Computed values

mBEEF predicts that tantalum at the molybdenum position (Ta(Mo)) in intermetallic V2Mo2Al3 (space group R-3m) (1 out of 8) has a density of states within about 0.4 eV of the Fermi level of 0.623 states/eV per atom. MACE-MPA-0 (machine-learned potential) gives CrTi2MoN4 (space group P3m1) a volume of 9.5 Å³ per atom. SevenNet-l3i5 (machine-learned potential) predicts that intermetallic Hf2Zn2Ga (space group P4/mbm) has a lowest optical phonon at the zone centre (negative if imaginary) of 36.44 cm⁻¹. PBEsol gives intermetallic Fe2Co2Al(0001) (space group R-3m) (film thickness 12.4 Å) a density of states within about 0.2 eV of the Fermi level of 0.566 states/eV per atom, a spin polarisation near the Fermi level of -23.66 %, a largest spin moment on one atom of 2.772 μB, a magnetocrystalline anisotropy (positive for an easy axis) of 0.020 meV/atom, a magnetocrystalline anisotropy per area of the film (positive for an easy axis) of 0.363 mJ/m² and an orbital moment of the most magnetic element of 0.053 μB. LDA gives a neutral phosphorus-on-antimony antisite (P(Sb)) (site 4 of 5) in In3Ga3PSb5 (space group Cm) (36-atom supercell, referenced to the pure elements) (remark: doubtful: it includes the strain energy of another functional's geometry) a formation energy of -0.06 eV. r2SCAN+rVV10 predicts that antimony at the selenium position (Sb(Se)) in Cu2InSeS2 (space group Cc) (1 out of 6) (remark: doubtful: it includes the strain energy of another functional's geometry) has a substitution energy of 1.23 eV. AM05+U+SOC gives Ta substituting for Sn in SnS2 (space group I41/amd) (1 in 8) a calculated widest gap near the Fermi level of 0.482 eV and a calculated gap between filled and empty levels of 0.000 eV. Experiment gives undoped SnS2 (hexagonal, P-3m1) a band gap of 2.3 eV. mBEEF gives intermetallic VW(001) (space group Imma) (film thickness 17.4 Å) a density of states within about 0.2 eV of the Fermi level of 0.865 states/eV per atom. GW (G0W0@r2SCAN) gives the strontium bismuth oxide SrBi2O4 (space group C2/m) a calculated widest gap near the Fermi level of 4.142 eV and a calculated gap between filled and empty levels of 4.142 eV. r2SCAN predicts that CsSr2O6I (space group R3) has a shear modulus (Hill average) of 21.75 GPa, a Young's modulus (Hill average) of 58.61 GPa, an elastic constant C11 of 106.1 GPa, an elastic constant C12 of 51.27 GPa, an elastic constant C13 of 48.71 GPa and an elastic constant C33 of 76.28 GPa. PET-OMAD-S (machine-learned potential) gives SrLaIr2Ge4 (space group Amm2) a bulk modulus of 95 GPa. r2SCAN predicts that intermetallic MgAgSn (space group F-43m) has a lattice constant a of 6.480 Å, a density of 6.125 g/cm³, a mean distance to the nearest neighbour of 2.806 Å and a shortest distance between two atoms of 2.806 Å. HISS predicts that the (001) surface of MgNb2S4 (space group Pnnm) (8.4 Å film) has a calculated smallest direct gap of 0.707 eV. EAM (force field) predicts that intermetallic Pt6Cu3NiAl6 (space group I4mm) (remark: doubtful: it relaxed to a cell whose proportions differ from the given one's by over 8%) has a transverse speed of sound in a polycrystal of 2.161 km/s and an elastic Debye temperature of 297.8 K. DD-r2SCANH gives hafnium at the tin position (Hf(Sn)) in K2NiF4-type Ba2SnO4 (1 out of 5) a calculated widest gap near the Fermi level of 5.857 eV and a calculated gap between filled and empty levels of 5.857 eV. rVV10+SOC gives a sheet of NpO2F2 (space group R-3m) (1 layer) an ionization energy of 7.51 eV.